DFT results

ZrRuIn (Cmcm), (001) surface, 11.0 Å thick
functional: DFT-PBEsol
workfunction: 4.00 eV

GeSe (R-3m), 2D sheet, 3 layers thick
functional: r²SCAN+rVV10
cleavage energy E<sub>cl</sub>: 0.55 J/m²

KAgReBr<sub>6</sub> (P312)
functional: MACE-MPA-0 (machine-learned potential)
modulus of rigidity (Hill average): 3.33 GPa
VRH-averaged elastic modulus E: 9.08 GPa
elastic modulus C<sub>11</sub>: 23.30 GPa
elastic modulus C<sub>12</sub>: 14.62 GPa
elastic modulus C<sub>13</sub>: 6.69 GPa
elastic modulus C<sub>33</sub>: 11.03 GPa

ScZrSi (P4/nmm), (100) surface, 8.0 Å thick
functional: hybrid DFT (HSE06)
workfunction: 3.36 eV

ordered PtSe<sub>1.5</sub>Te<sub>0.5</sub> (P1)
functional: HSE06+D3(BJ)
D(E) averaged from about 0.4 eV below to about 0.4 eV above E<sub>F</sub>: 0.200 states/eV per atom

MgZnTi2O6 (R3)
functional: DFT-PBEsol
bulk modulus: 181 GPa

hexagonal delafossite ScCuO<sub>2</sub>, Nb<sub>Cu</sub>, 1 out of 8
functional: DFT-PBEsol
calculated width of the largest electronic gap close to E<sub>F</sub>: 0.426 eV
calculated HOMO-LUMO gap: 0.000 eV
expt.: undoped ScCuO2 (phase not stated): band gap 3.5 eV

Ca<sub>2</sub>Co<sub>4</sub>Ga<sub>5</sub>Ge (Cm), small pair separation
functional: r²SCAN+rVV10
D(E) averaged from about 0.4 eV below to about 0.4 eV above E<sub>F</sub>: 0.593 states/eV per atom
pair binding energy (negative = bound): -0.103 eV

Sc<sub>2</sub>PBi (R-3m), La<sub>Sc</sub>, 1 out of 14
functional: hybrid DFT (HSE06)
substitution energy E<sub>sub</sub>: 0.03 eV

Mn<sub>2</sub>Fe<sub>2</sub>Co (I4/mmm)
functional: optB88-vdW
D(E) averaged from about 0.4 eV below to about 0.4 eV above E<sub>F</sub>: 1.288 states/eV per atom
DOS spin polarization near E<sub>F</sub>: 14.30 %
maximum local spin moment: 2.438 μB

ScHfNi (Pnma), (001) surface, 15.3 Å thick
functional: r²SCAN+rVV10
E<sub>surf</sub>: 2.04 J/m²

HfNbN2 (P-6m2), C substituting for N (next to 3 Hf and 3 Nb), 1 in 24
functional: r²SCAN+SOC
remark: doubtful: it includes the strain energy of another functional's geometry
substitution energy E<sub>sub</sub>: 1.33 eV